DFT results

Calculations on SrClBr (R-3m, rhombohedral) (+1% (11-20) biaxial strain, out-of-plane dimension fixed) with DFT (LDA) yield an energy difference ΔE with respect to the unstrained lattice of 1.273 meV atom⁻¹ and a mean in-plane normal stress in the tension-positive convention of 0.811 GPa.
Calculations on RuHfI6 (P-31m, trigonal) (+1.5% (0001) biaxial strain, out-of-plane dimension fixed) with rVV10 yield an energy difference ΔE with respect to the unstrained lattice of 1.658 meV atom⁻¹ and a mean in-plane normal stress in the tension-positive convention of 0.468 GPa.
With DFT-PBEsol, we obtain for Mg2CaH6 (P4/mmm, tetragonal) (+2.4% (110) biaxial strain, out-of-plane dimension fixed) an energy difference ΔE with respect to the unstrained lattice of 4.735 meV atom⁻¹ and a mean in-plane normal stress in the tension-positive convention of 2.591 GPa.
With DFT-r2SCAN, we obtain for GaAlN2 (R-3m) (+1.5% shear strain between [0001] and [1-100]) an energy difference ΔE with respect to the unstrained lattice of 0.983 meV atom⁻¹ and a tangential stress of 2.351 GPa.
With DFT-r2SCAN, we obtain for Zn2Cd4SeTe5 (P3m1) (+1.5% biaxial strain in the (0001) plane) an energy difference ΔE with respect to the unstrained lattice of 3.494 meV atom⁻¹ and a mean in-plane normal stress in the tension-positive convention of 1.152 GPa.
Calculations on GaFe3 (Immm, orthorhombic) (-1% uniaxial strain parallel to [010]) with PET-OMat-S (machine-learned potential) (remark: doubtful: it relaxed to a cell whose proportions differ from the given one's by over 8%) yield an energy difference ΔE with respect to the unstrained lattice of 0.074 meV atom⁻¹ and a stress along the uniaxial loading direction (positive for tension) of -0.157 GPa.
With DFT-PBEsol, we obtain for SnAuCu (I4/mmm, tetragonal) ((001) biaxial strain, ε = +1.5%) (remark: doubtful) an energy difference ΔE with respect to the unstrained lattice of 2.410 meV atom⁻¹.
With PET-OMAD-S (machine-learned potential), we obtain for Si5CGe4 (I-4m2, tetragonal) ([110], [001] shear strain component = +2.4%) an energy difference ΔE with respect to the unstrained lattice of 2.042 meV atom⁻¹ and a tangential stress of 1.499 GPa.
Calculations on SnO (Pmn21, orthorhombic) ([100], [010] shear strain component = +1.5%) with r²SCAN+rVV10 yield an energy difference ΔE with respect to the unstrained lattice of 0.090 meV atom⁻¹ and a tangential stress of 0.099 GPa.
With SevenNet-0 (machine-learned potential), we obtain for InGa2Al2As5 (I-4m2) (-3% uniaxial strain along [110]) an energy difference ΔE with respect to the unstrained lattice of 3.606 meV atom⁻¹ and a stress along the uniaxial loading direction (positive for tension) of -1.529 GPa.
Calculations on ZnV2O6 (C2) (+1.5% biaxial strain in the (100) plane, other dimensions held) with DFT-PBEsol yield an energy difference ΔE with respect to the unstrained lattice of 3.412 meV atom⁻¹ and a mean in-plane normal stress in the tension-positive convention of 2.699 GPa.
With DFT (LDA), we obtain for SnCdK2S4 (I-42m, tetragonal) ((110) biaxial strain, ε = +0.5%) an energy difference ΔE with respect to the unstrained lattice of 0.265 meV atom⁻¹ and a mean in-plane normal stress in the tension-positive convention of 0.358 GPa.
Calculations on TaCu3S2Te2 (Cmm2, orthorhombic) (+3% uniaxial strain parallel to [010]) with DFT-r2SCAN yield an energy difference ΔE with respect to the unstrained lattice of 3.945 meV atom⁻¹ and a stress along the uniaxial loading direction (positive for tension) of 1.781 GPa.
With PBEsol+D3, we obtain for Al3As2Sb (P3m1) (-1% biaxial strain in the (0001) plane) an energy difference ΔE with respect to the unstrained lattice of 2.218 meV atom⁻¹ and a mean in-plane normal stress in the tension-positive convention of -1.454 GPa.
Calculations on GeSi2 (P3m1) (+1.2% uniaxial strain along [0001]) with DFT-r2SCAN yield an energy difference ΔE with respect to the unstrained lattice of 1.643 meV atom⁻¹ and a stress along the uniaxial loading direction (positive for tension) of 2.183 GPa.
Calculations on tetragonal SiS2 (I-42d, tetragonal) ([110], [001] shear strain component = +2.25%) with DFT-r2SCAN yield an energy difference ΔE with respect to the unstrained lattice of 1.282 meV atom⁻¹ and a tangential stress of 0.816 GPa.
With CHGNet 0.3.0 (machine-learned potential), we obtain for B2 AlRu (Pm-3m, cubic) (-4.5% strain along [111], no Poisson relaxation) an energy difference ΔE with respect to the unstrained lattice of 25.54 meV atom⁻¹ and a stress along the uniaxial loading direction (positive for tension) of -15.10 GPa.
With PET-OMat-S (machine-learned potential), we obtain for cubic perovskite FeBaO3 (+2.4% (111) biaxial strain, out-of-plane dimension fixed) an energy difference ΔE with respect to the unstrained lattice of 12.67 meV atom⁻¹ and a mean in-plane normal stress in the tension-positive convention of 6.064 GPa.
With BEEF-vdW, we obtain for SnSb2Te4 (R-3m, rhombohedral) (+2.4% (0001) biaxial strain, out-of-plane dimension fixed) an energy difference ΔE with respect to the unstrained lattice of 8.938 meV atom⁻¹ and a mean in-plane normal stress in the tension-positive convention of 1.619 GPa.
With DFT-PBEsol, we obtain for ScInGa2N4 (R-3m) (-1.2% biaxial strain in the (0001) plane) an energy difference ΔE with respect to the unstrained lattice of 4.863 meV atom⁻¹ and a mean in-plane normal stress in the tension-positive convention of -6.106 GPa.
Calculations on Al4CO4 (Cmc21, orthorhombic) (+1% (001) biaxial strain, out-of-plane dimension fixed) with DFT (LDA) yield an energy difference ΔE with respect to the unstrained lattice of 2.406 meV atom⁻¹ and a mean in-plane normal stress in the tension-positive convention of 3.149 GPa.
Calculations on ZnBa2H6 (P-3m1, trigonal) ((0001) biaxial strain, ε = +2.4%) with PBEsol+D3(BJ) yield an energy difference ΔE with respect to the unstrained lattice of 5.005 meV atom⁻¹ and a mean in-plane normal stress in the tension-positive convention of 2.760 GPa.
Calculations on BiBa4AsO8 (Cmmm, orthorhombic) (+0.75% uniaxial strain parallel to [100]) with r²SCAN-L yield an energy difference ΔE with respect to the unstrained lattice of 0.292 meV atom⁻¹ and a stress along the uniaxial loading direction (positive for tension) of 0.924 GPa.
With SevenNet-0 (machine-learned potential), we obtain for Sc2HgSe2Te2 (C2, monoclinic) ((001) biaxial strain, ε = +1.5%) an energy difference ΔE with respect to the unstrained lattice of 1.683 meV atom⁻¹ and a mean in-plane normal stress in the tension-positive convention of 0.515 GPa.
Calculations on RbBrF2 (P63/mmc, hexagonal) ([0001], [1-100] shear strain component = +1.5%) with DFT-PBEsol yield an energy difference ΔE with respect to the unstrained lattice of -0.018 meV atom⁻¹ and a tangential stress of -0.013 GPa.
Calculations on Rb2TeS2 (Cmc21, orthorhombic) ((001) biaxial strain, ε = +1%) with DFT-r2SCAN yield an energy difference ΔE with respect to the unstrained lattice of 0.822 meV atom⁻¹ and a mean in-plane normal stress in the tension-positive convention of 0.391 GPa.
Calculations on CdPd7 (Fm-3m, cubic) (+2.4% strain along [110], no Poisson relaxation) with GFN1-xTB (tight binding) yield an energy difference ΔE with respect to the unstrained lattice of 4.389 meV atom⁻¹ and a stress along the uniaxial loading direction (positive for tension) of 3.298 GPa.
With rigid-ion Morse (force field), we obtain for Mg2SiO4 (Fd-3m, cubic) ((001) biaxial strain, ε = -3.6%) an energy difference ΔE with respect to the unstrained lattice of 28.70 meV atom⁻¹ and a mean in-plane normal stress in the tension-positive convention of -14.19 GPa.
With PET-OMat-S (machine-learned potential), we obtain for Al2InScN4 (P-4m2, tetragonal) (+2.4% (001) biaxial strain, out-of-plane dimension fixed) an energy difference ΔE with respect to the unstrained lattice of 15.01 meV atom⁻¹ and a mean in-plane normal stress in the tension-positive convention of 7.452 GPa.
With PET-OMAD-S (machine-learned potential), we obtain for ZrScN2 (P4/mmm, tetragonal) (-0.5% uniaxial strain parallel to [110]) an energy difference ΔE with respect to the unstrained lattice of 0.400 meV atom⁻¹ and a stress along the uniaxial loading direction (positive for tension) of -2.316 GPa.
Calculations on WMoNaCs3O8 (P3m1, trigonal) ((0001) biaxial strain, ε = -1%) with PET-MAD-S 1.6 (machine-learned potential) yield an energy difference ΔE with respect to the unstrained lattice of 0.871 meV atom⁻¹ and a mean in-plane normal stress in the tension-positive convention of -0.693 GPa.
Calculations on InSiS3 (P-31m, trigonal) (+1% (0001) biaxial strain, out-of-plane dimension fixed) with r²SCAN+D3(BJ) yield an energy difference ΔE with respect to the unstrained lattice of 2.255 meV atom⁻¹ and a mean in-plane normal stress in the tension-positive convention of 1.618 GPa.